{"formula": "amorphous oxide with a metal composition of In:Ga:Zn = 1:2:1", "case": "O atom (neighbours Ga at 1.86 Å (which has 5 O), In at 2.08 Å (5 O), In at 2.08 Å (5 O)), melt-quench model no. 2, without defects", "xc": "HSE06 ΔSCF on r²SCAN geometries", "remark": "not checked against measurements; a learned potential made the glass", "XPS chemical shift ΔEb of the O 1s level relative to its mean in the defect-free film [eV]": -0.37}
{"formula": "gas-phase dissociative ionization e⁻ + Zr(NEtMe)3 → Zr(NEtMe)2⁺ (rearranged) + NEtMe + 2 e⁻", "xc": "ωB97M-V//ωB97X-D3(BJ)", "remark": "not checked against measurements", "thermochemical reaction threshold ΔE(0 K) [eV]": 8.85}
{"formula": "isolated Al adatom on Co(0001)", "case": "unreacted with the surface", "xc": "RPBE", "remark": "the same calculation in r2SCAN+rVV10 missed its lab check", "energy released on adsorbing a free atom from vacuum (positive if exothermic) [eV]": 3.13}
{"formula": "clean Ru(0001)", "case": "tricarbonyl(trimethylenemethane)ruthenium adsorbed on a full inhibitor layer of acetylacetone (enol) (bound by Hacac → C5H7O2* + ½ H2; 2.5 per nm²), lateral cell area: 1.57 nm²", "xc": "rev-vdW-DF2//r²SCAN+rVV10", "remark": "not checked against measurements", "ΔE_ads for the molecularly adsorbed state (negative = stable) [eV]": -0.47}
{"formula": "gaseous TiOCl", "case": "name: chlorooxotitanium", "xc": "ωB97X-D3(BJ)", "vibrational wavenumber in the harmonic approximation (mode 1 out of 3, lowest first) [cm⁻¹]": 109, "vibrational wavenumber in the harmonic approximation (mode 2 out of 3, lowest first) [cm⁻¹]": 403, "vibrational wavenumber in the harmonic approximation (mode 3 out of 3, lowest first) [cm⁻¹]": 1077}
{"formula": "amorphous oxide with a metal composition of In:Ga:Zn = 4:2:3", "case": "O atom (bonded to 2 In and 1 Ga at 1.87 to 2.14 Å), melt-quench model no. 2, without defects", "xc": "r²SCAN with semicore states", "remark": "such values missed their lab check; a learned potential made the glass; the sign means little, as η is near 1", "C_Q (e²qQ/h) of ¹⁷O [MHz]": 4.31}
{"formula": "amorphous SiO2 film surface with an areal OH density of 4.1/nm²", "case": "reaction benzaldehyde → C7H6O* (in which the surface's O-Si bond parts), lateral cell area: 1.45 nm²", "xc": "optB88-vdW//r²SCAN+rVV10", "remark": "not checked against measurements; one patch of a glass that a learned potential made; the slab has a lower form", "ΔE, separated reactants → adsorbed products [eV]": -1.41}
{"formula": "otherwise H-terminated Si(001)-(2×1)", "case": "reaction Ga(C2H5)3(g) → Ga(C2H5)2* + C2H5* (dissociative adsorption) at the two atoms of one dimer (bare Si and bare Si), 2.36 nm² slab cell", "xc": "HSE06-D3(BJ)//r²SCAN+rVV10", "remark": "not checked against measurements", "adsorption energy before reaction, E(adsorbed) − E(separated) [eV]": -1.20, "product energy referenced to the separated reactants [eV]": -3.33}
{"formula": "HfO2 on In-terminated InP(001)", "case": "Hf atom (bonded to 6 O at 2.01 to 2.20 Å; 5.8 Å into the amorphous HfO2 from the interface) in a stack", "xc": "r²SCAN ΔSCF on HSE06 geometries", "remark": "atoms' shifts narrowly missed their lab check; one small model of the interface; the frozen core made Hf's shifts 21% too large in test molecules", "Hf 4f chemical shift from the average binding energy in the bulk-like region of the amorphous HfO2 [eV]": 0.01}
{"formula": "an adlayer of OH on Si-terminated Mo5Si3(110)", "case": "1.01 nm² cell", "xc": "rev-vdW-DF2", "remark": "not checked against measurements", "E_f per adsorbate at 1.0 nm⁻² (average, referenced to H2O(g) and H2(g)) [eV]": -1.00, "E_f per adsorbate at 4.0 nm⁻² (average, referenced to H2O(g) and H2(g)) [eV]": -0.94, "E_f per adsorbate at 6.0 nm⁻² (average, referenced to H2O(g) and H2(g)) [eV]": -0.92, "E_f per adsorbate at 8.0 nm⁻² (average, referenced to H2O(g) and H2(g)) [eV]": -0.92, "E_f per adsorbate at 9.9 nm⁻² (average, referenced to H2O(g) and H2(g)) [eV]": -0.92, "E_f per adsorbate at 11.9 nm⁻² (average, referenced to H2O(g) and H2(g)) [eV]": -0.89}
{"formula": "clean, atomically smooth (110) surface of body-centered cubic tungsten", "case": "(1×1) surface cell", "xc": "PBEsol + Boltzmann transport", "remark": "the same calculation in r2SCAN missed its lab check", "non-specularity 1 − p of electron scattering (0 if specular)": 0.059, "(ρ_film − ρ0)·t/2 for a thick film with two identical surfaces, averaged over current directions [μΩ cm nm]": 0.79, "thickness-normalized surface resistivity contribution, Δρ·t per surface, thick film, [001] current direction [μΩ cm nm]": 0.60, "thickness-normalized surface resistivity contribution, Δρ·t per surface, thick film, [1-10] current direction [μΩ cm nm]": 0.98, "complement of the specularity parameter, 1 - p, before structural relaxation (0 for specular scattering)": 0.064, "dρ/d(1/t) per surface in the thick-film limit for specularity parameter p = 0 [μΩ cm nm]": 13.42}
{"formula": "clean Cu(111)", "case": "reaction Hf(MeCp)2Me(OMe) → C14H19HfO* + H* (by C-H scission; Hf(MeCp)2Me(OMe) = methoxo(methyl)bis(methylcyclopentadienyl)hafnium), 1.48 nm² supercell, gas pressure 10 Pa", "xc": "transition-state theory on rev-vdW-DF2//r²SCAN+rVV10", "remark": "this method missed its lab check on sticking probabilities; assumes that the H is carried off", "log10 of the net turnover frequency in s⁻¹ at 150 °C, neglecting competing reactions": -7.6, "log10 of the net turnover frequency in s⁻¹ at 250 °C, neglecting competing reactions": -6.8, "log10 of the net turnover frequency in s⁻¹ at 350 °C, neglecting competing reactions": -6.2, "log10 of the net turnover frequency in s⁻¹ at 450 °C, neglecting competing reactions": -5.8}